Simulation summary

Task: estimate the r2SCAN meta-GGA result for Pd₄PtAu₄ in I4/mmm.
Answer: density of states at the Fermi level with spin-orbit coupling 0.59 per eV per atom

Task: estimate the r²SCAN with spin–orbit coupling result for V₃Ru₃Pt₂ in Pmmm.
Answer: magnetocrystalline anisotropy coefficient 0.32 MJ/m³, MCA energy 0.074 meV per magnetic atom and spin contribution to the magnetization 0.15 T